Computed values

Compound & Space group & Case & Theory & Remark & Result \\
\hline
low quartz (SiO$_{2}$) & - & oxygen divacancy ($\mathrm{V_{O}}$–$\mathrm{V_{O}}$), minimum-energy configuration at every charge state & DFT-HSE06 & not checked against measurements & relaxation volume ΔV$_{rel}$ of the -1 charge state, Fermi energy at the valence band edge -13.6 Å³; relaxation volume of the defect with charge -1, electron chemical potential at the CBM -30.4 Å³ \\
N solute at the bcc Mo Σ5 (001) twist grain boundary & - & 1 solute atom per 0.99 nm² & DFT-r2SCAN & this method missed its lab check & E$_{seg}$,min (from a bulk Mo interstitial site, negative if bound) -2.70 eV \\
reaction (Cp)* → CHCHCHCHCH* on Ni-terminated δ-Ni2Si(100) (axes b < a < c) & - & - & RPBE//rev-vdW-DF2 & not checked against measurements & energy change of the surface reaction, each species adsorbed on its own 0.92 eV \\
Heusler YAu$_{2}$In & Fm-3m & - & RPBE + Boltzmann transport with electron-phonon scattering & the same calculation in r2SCAN missed its lab check on Hall coefficients for a constant mean free path; may not be converged & ordinary Hall coefficient for ω$_{cτ}$ ≪ 1 at 295 K (R$_{H}$ < 0 for electrons) 0.168 ×10⁻¹⁰ m³/C; lattice-scattering-limited Hall mobility at 295 K 0.87 cm2/V·s \\
H-transfer step from adsorbed CHCOH to the Cu(111) surface, CHCOH* → CHCO* + H* & - & - & harmonic transition-state theory on rev-vdW-DF2 & this method missed its lab check on barriers; a much lower path may exist & log10 of the rate constant of the forward reaction in s⁻¹ at 200 °C 2.2; log10 of the rate constant of the forward reaction in s⁻¹ at 300 °C 4.4; log10 of the rate constant of the forward reaction in s⁻¹ at 400 °C 5.9; log10 of the reverse rate coefficient in s⁻¹ per surface site at 300 °C, for unit coverages of the reacting species 0.8; log10 of the reactive sticking coefficient at 300 °C 0.0 \\
clean Cu$_{2}$O(111) slab & - & surface Cu atom (bonded to O; 1.2 Å below the surface's top heavy atom; one of 4 alike) & r²SCAN ΔSCF on r²SCAN+rVV10 geometries & its lab check passed, but had no case like this; another termination may be more stable; the surface is metastable, as it has a lower form; its calibration, in a metal, may not carry over; less sure for a transition metal in a compound & Cu 2p3/2 BE (vs. E$_{vac}$, one-point calibration to experiment) 937.54 eV \\
aqueous half-reaction [CeO(H2O)6]²⁺ + 2 H2O + H⁺ + e⁻ ⇌ [Ce(OH)(H2O)8]²⁺ & - & - & r²SCAN-D4/SMD//B3LYP-D4 with 12 explicit outer waters & the method's mean absolute error on like measurements is 0.30 V; Ce's f orbital was held fixed, which can move it by several kJ/mol & standard reduction potential E° versus the standard hydrogen electrode 0.83 V \\
SiF2I2 adsorbed on Si-terminated tetragonal WSi2(112) & - & - & detailed balance with unit sticking on rev-vdW-DF2 & this method missed its lab check on binding energies & log10 k$_{des}$(200 °C) in s⁻¹ 11.7; log10 k$_{des}$(300 °C) in s⁻¹ 12.6; log10 k$_{des}$(400 °C) in s⁻¹ 13.1 \\
the aqueous cleavage of the Si-O bond of Si(OSiH3)2F-OSiH3 (a cluster model of SiO2) by water (helped by NH3) & - & 3 further explicit waters, etchant at 1 mol/L, associative path & r²SCAN-D4/SMD//B3LYP-D4 & this method missed its lab check & ΔG‡ at 25 °C (maximum rise in G from the reactants or any prior minimum) 55.0 kJ mol⁻¹; lg(k/s⁻¹) per bond from Eyring theory at 25 °C and c(etchant) = 1 mol/L 3.2 \\
Ni2Al3 & P-3m1 & off-center H on Ni's site & DFT-r2SCAN & - & relaxation volume in a 180-site supercell 0.0 Å³; minimum interatomic distance between the defect atom and Al 1.70 angstrom; displacement of the H defect atom from its site center 1.02 angstrom; Bader charge of the H defect atom -0.91 e \\
InGaZnO4 & P2/m & Mg on Zn's site next to Sn on In's site, Ga and Zn ordered in rows, charge +1, on the In site with 6 O at 2.17 to 2.23 Å & DFT-r2SCAN & - & q$_{Bader}$(O) at 3.1 Å from the defect centre (mean of 2 atoms, lower-valued of 2 distinct sets there) -1.38 e; net Bader charge of one oxygen atom located 3.1 Å from the center of the defect, for the higher-valued of 2 kinds of site there -1.30 e; net Bader charge of one oxygen atom located 3.8 Å from the center of the defect, for the lower-valued of 2 kinds of site there -1.34 e; net Bader charge of one oxygen atom located 3.8 Å from the center of the defect, for the higher-valued of 2 kinds of site there -1.28 e; Q_Ga (Bader, single atom at r = 4.1 Å from the defect centre) 1.92 e; Q_Ga (Bader, single atom at r = 4.7 Å from the defect centre) 1.92 e \\
amorphous In-Ga-Zn-O (In:Ga:Zn = 5:1:6) & - & O atom (neighbours Ga at 1.86 Å (which has 3 O), Zn at 1.88 Å (3 O), Zn at 2.01 Å (4 O), In at 2.60 Å (6 O); 2.75 Å from the defect) at an O vacancy (charge +1; the missing O was bonded to 1 In, 1 Ga and 1 Zn; nearest metals Zn at 1.7 Å, Ga at 1.9 Å, In at 2.7 Å, Zn at 3.3 Å and Zn at 3.3 Å) & DFT-r2SCAN & a learned potential made the glass; it may ionize in a larger cell; this form is never the stable one in HSE06 & N$_{s}$↑ − N$_{s}$↓ in the atom's PAW sphere 0.004 electrons; spin-up minus spin-down p occupancy of the atom's PAW sphere 0.047 electrons \\
wurtzite BeO & P6$_{3}$mc & diffusion of interstitial phosphorus, path: the lowest for long-range travel, charge -1 & DFT-HSE06 & a rival form or path lies close; not checked against measurements & migration volume (positive if pressure raises the barrier) 0.9 Å³; rate of change of the diffusion barrier with equibiaxial tensile strain in the (001) plane -73 meV/%; (∂E$_{m}$/∂ε)_min over orientations, uniaxial stress along [100], tension positive -75 meV/%; upper limit over orientations of the slope of hopping barrier versus tensile strain, uniaxial loading along [100] 12 meV/% \\
*Al(CH3)3F + *RuF4 → *Al(CH3)2F + *Ru(CH3)F4 on Al-terminated RuAl(100) & - & - & optB88-vdW//rev-vdW-DF2 & this method puts whole depositions too far uphill & energy change of the surface reaction, each species adsorbed on its own 0.06 eV \\
Zr(NMe2)4 adsorbed on bare Si0.5Ge0.5(100), with buckled dimers (p(2×2)) & - & adsorbed as the whole molecule, 0.82 per square nanometre & r²SCAN+rVV10 & this method missed its lab check; one random arrangement of the alloy & adsorption energy E$_{ads}$ (negative = exothermic) -4.27 eV \\
pristine Ru(10-10) & - & reaction SiMe3(NMe2) → SiMe3* + NMe2* (SiMe3(NMe2) = (dimethylamino)trimethylsilane), 0.92 nm² supercell & rev-vdW-DF2//r²SCAN+rVV10 & not checked against measurements; its electronic state is in doubt; r2SCAN+rVV10's magnetism here may be an artefact & reaction energy with the products still adsorbed, referenced to the separated reactants -1.81 eV \\